Computed values

Compound, Space group, System, Functional, Remark, Result
NbSiP, "P4/nmm, No. 129", sheared by +1.5% between the [001] and [110] axes, OFR2, -, density of states within about 0.2 eV of the Fermi level 0.220 states/eV per atom; energy relative to the unstrained cell 0.256 meV/atom; shear stress 0.569 GPa
Nb4ZnGeC2, "P-6m2, No. 187", -, DFT-PBEsol, -, density of states within about 0.2 eV of the Fermi level 0.415 states/eV per atom; shear modulus (Hill average) 102.5 GPa; Young's modulus (Hill average) 259.7 GPa; elastic constant C11 319.6 GPa; elastic constant C12 113.4 GPa; elastic constant C13 138.4 GPa
Na3AgTe, P63/m, -, optB88-vdW, doubtful, density of states within about 0.2 eV of the Fermi level 0.205 states/eV per atom
FeZn, Pm-3m, -, mTASK, -, density of states within about 0.2 eV of the Fermi level 0.440 states/eV per atom; mean Fermi velocity 6.456 10⁵ m/s; spin polarisation near the Fermi level -49.47 %; largest spin moment on one atom 3.038 μB
Zr2Si2TeSe, "P4mm, No. 99", +1% biaxial strain parallel to (110), LAK, -, density of states within about 0.2 eV of the Fermi level 0.138 states/eV per atom
AuNi, "Pm-3m, No. 221", -, WC, -, density of states within about 0.2 eV of the Fermi level 1.342 states/eV per atom; mean Fermi velocity 2.589 10⁵ m/s
B2 TiRu, -, sheared by +6.75% between the [001] and [110] axes, vdW-DF2, -, density of states within about 0.2 eV of the Fermi level 0.304 states/eV per atom; mean Fermi velocity 6.344 10⁵ m/s; energy relative to the unstrained cell 15.67 meV/atom; shear stress 4.862 GPa
HfTaCSb, P-6m2, -, DFT-HSE06, -, density of states within about 0.2 eV of the Fermi level 0.279 states/eV per atom